DFT results

SrIrGe (P213) was studied in r²SCAN, where its iridium electric field gradient (V_zz) equals 20.5 ×10²¹ V/m² and its Ir quadrupolar asymmetry parameter η_Q equals 0.00.
Within r²SCAN, the Mössbauer signal from 193Ir nuclei in Mg2CoIrGe2 (Ibam) is found to have a quadrupolar splitting for Ir of 1.95 mm/s, an iridium electric field gradient (V_zz) of 12.6 ×10²¹ V/m² and an Ir quadrupolar asymmetry parameter η_Q of 0.15.